Calculated properties

* K₂Pb₂O₃ (space group I2₁3, No. 199), point defect Oᵢ[0], cell size N_atoms = 28: HSE06 calculated widest gap near the Fermi level 1.482 eV, calculated gap between filled and empty levels 1.482 eV
* K₂NaInAs₂ (space group C2/c, No. 15), point defect Ge_As, 1/8 substitution: DD-RSH-CAM calculated widest gap near the Fermi level 0.920 eV, calculated gap between filled and empty levels 0.920 eV, net spin moment of the cell 1 μB, largest spin moment on one atom 0.353 μB
* Ga₃BP₄ (space group P4̄m2, No. 115), point defect Zn_Ga (site 2 of 2), 1/12 substitution: r²SCAN calculated widest gap near the Fermi level 0.709 eV, calculated gap between filled and empty levels 0.000 eV
* GaN (gallium(III) nitride) (space group P4₂/mnm, No. 136), point defect In_Ga, 1/16 substitution: r2SCAN50 calculated widest gap near the Fermi level 5.838 eV, calculated gap between filled and empty levels 5.838 eV; vs experimental value: undoped GaN (2H, P63mc): band gap = 3.39 eV (300 K)
* MnAlF₅ (space group Cmcm, No. 63): GW (G0W0@r2SCAN) calculated widest gap near the Fermi level 7.577 eV, calculated gap between filled and empty levels 7.577 eV
* K2NiF4-type C2S (space group I4/mmm, No. 139), point defect Ru_Si, 1/5 substitution: PBEsol (remark: doubtful: the cell isn't fully relaxed) calculated widest gap near the Fermi level 2.062 eV, calculated gap between filled and empty levels 0.000 eV
* SiO₂ (silicon dioxide) (space group P6₃22, No. 182), point defect Mg_Si, 25% Mg doping: PBEsol calculated widest gap near the Fermi level 4.936 eV, calculated gap between filled and empty levels 0.000 eV; vs experimental value: undoped SiO2 (amorphous): band gap = 8.8 eV (photoconductivity threshold taken as the gap)
* CdZn₂Se₃ (space group I4̄m2, No. 119), point defect Zn_Cd[0], cell size N_atoms = 30: HLE17 calculated widest gap near the Fermi level 1.841 eV, calculated gap between filled and empty levels 1.841 eV